an O vacancy next to 2 substitutional Y on 2 Hf sites near the amorphous SiO₂/monoclinic HfO₂(001) interface (within monoclinic HfO₂, 0.7 Å away from interface no. 1) was studied in r²SCAN (remark: one site in one model; shallow levels aren't counted), where its q_stable at EF = E_VBM of monoclinic HfO₂ equals 0.00 e and its stable charge state at EF = E_CBM of monoclinic HfO₂ equals -1 e.